{"compound": "Al7Ta", "space_group": "Fm-3m, no. 225", "method": "WC", "mean density of states in a window of roughly ±0.4 eV centred on E_F [states/eV per atom]": 0.611}
{"compound": "AlO5Ti2(001) surface", "space_group": "Cmcm, no. 63", "system": "thickness t = 4.8 Å", "method": "PBEsol+DMFT", "highest long-lived on-site d-electron moment in the paramagnetic (PM) phase [Bohr magnetons]": 0.371, "highest instantaneous on-site magnetic moment of the d electrons [Bohr magnetons]": 1.272, "quasiparticle mass enhancement": 1.953}